Calculated properties

With DFT-r2SCAN, we obtain for NiSi (Pnma, no. 62) (MnP-type structure, axes b < a < c, in biaxial tension in (001), equal strains in the plane, free along its normal) a Ni–Ni bond length (most elongated bond, biaxial strain ε = 9%) of 2.868 Å, a Ni–Ni bond length (most elongated bond, biaxial strain ε = 10%) of 2.894 Å, a Ni–Ni bond length (most elongated bond, biaxial strain ε = 11.2%) of 2.927 Å, a Ni–Ni bond length (most elongated bond, biaxial strain ε = 11.7%) of 2.944 Å, a Ni–Ni bond length (most elongated bond, biaxial strain ε = 12%) of 2.954 Å and a Ni–Ni bond length (most elongated bond, biaxial strain ε = 12.5%) of 2.973 Å.
With DFT-r2SCAN, we obtain for NiAl (Pm-3m, no. 221) (in biaxial tension in (100), equal strains in the plane, free along its normal) a Ni–Ni bond length (most elongated bond, biaxial strain ε = 0%) of 2.860 Å, a Ni–Ni bond length (most elongated bond, biaxial strain ε = 0.8%) of 2.883 Å, a Ni–Ni bond length (most elongated bond, biaxial strain ε = 2%) of 2.918 Å, a Ni–Ni bond length (most elongated bond, biaxial strain ε = 4%) of 2.975 Å and a Ni–Ni bond length (most elongated bond, biaxial strain ε = 6%) of 3.032 Å.